DFT results

formula & symmetry & method & calculated electronic band gap [eV] \\
\hline
tetragonal AgBaFS & P4/nmm & GW (G0W0 from r2SCAN) & 2.83 \\
orthorhombic CuMo$_3$O$_{10}$·H$_2$O & Pnma & r2SCAN+U & 2.21 \\